orthorhombic BaSi2O5 [Cmce, #64] | hybrid DFT (HSE06) | net magnetization 0.0 Bohr magnetons per atom